| Compound | Symmetry | System | Method | Remark | Result |
|---|---|---|---|---|---|
| Pb3YTe4 | Cmmm | - | PET-OMAD-S (machine-learned potential) | doubtful: it relaxed to a cell whose proportions differ from the given one's by over 8%; without LO-TO splitting | highest zone-center phonon frequency 135 cm⁻¹ |
| Zr4PSe5 | C2/m | +0.8% isotropic strain within the (001) plane | LDA | - | density of states within about 0.2 eV of the Fermi level 0.357 states/eV per atom |